First-principles data

At the r2SCAN+rVV10 level, parallel-stacked bilayer WS₂ along the AbA BcB → AbA CaC sliding path (biaxially strained by -4%, stacking written from the bottom layer up, anion sites capitalized) (remark: not checked against measurements) shows a line energy of a shear domain wall in the Frenkel-Kontorova model of 1.022 eV/nm, a FK-model line energy of a tensile stacking boundary of 1.625 eV/nm and a tensile domain-wall width w from the Frenkel-Kontorova (FK) model of 8.42 nm.

According to LDA, antiparallel bilayer HfS₂ sliding from AbC AcB to AbC BaC stacking (biaxially strained by +4%, stacking written from the bottom layer up, anion sites capitalized) (remark: not checked against measurements) has a line energy of a shear domain wall in the Frenkel-Kontorova model of 0.620 eV/nm, a FK-model line energy of a tensile stacking boundary of 0.920 eV/nm and a tensile domain-wall width w from the Frenkel-Kontorova (FK) model of 7.08 nm.

At the LDA level, 2L H-MoTe₂ (parallel, AbA BcB → AbA CaC sliding) (biaxially strained by -1%, stacking written from the bottom layer up, anion sites capitalized) (remark: not checked against measurements) shows a line energy of a shear domain wall in the Frenkel-Kontorova model of 1.062 eV/nm, a FK-model line energy of a tensile stacking boundary of 1.682 eV/nm and a tensile domain-wall width w from the Frenkel-Kontorova (FK) model of 5.14 nm.